{"formula": "Zr-Ni-Ag compound Zr8Ni3Ag", "sg": "P4/mmm, #123", "xc": "DFT-r2SCAN", "remark": "metallic, and in good metals electrons carry most of the heat", "bulk modulus divided by modulus of rigidity": 2.52, "longitudinal sound velocity [km s⁻¹]": 4.99, "transverse sound velocity [km s⁻¹]": 2.54, "average sound velocity [km s⁻¹]": 2.85, "Debye temperature TD [K]": 317, "glass limit of κ_lat [W m-1 K-1]": 0.78}
{"formula": "K3CoO2 (potassium cobalt oxide)", "sg": "Pnma, #62", "xc": "DFT-r2SCAN", "bulk modulus divided by modulus of rigidity": 2.85, "longitudinal sound velocity [km s⁻¹]": 4.00, "transverse sound velocity [km s⁻¹]": 1.95, "average sound velocity [km s⁻¹]": 2.20, "Debye temperature TD [K]": 236, "glass limit of κ_lat [W m-1 K-1]": 0.57}